Calculated properties

PBEsol on r2SCAN+rVV10 geometries run on wurtzite-phase Al0.67Sc0.33N(0001) layer between two platinum (111) contacts held at the same potential, 8 cation planes, ordered alloy with zigzag chains of the minority cation, fcc Pt strained to the film, abrupt single-domain model, first metal plane of the top electrode replaced by Ta, polarization pointing away from the top interface (remark: not checked against measurements; an electrode reconstructed) finished: shift of the top interface's electron barrier from the unmodified interface's = -0.96 eV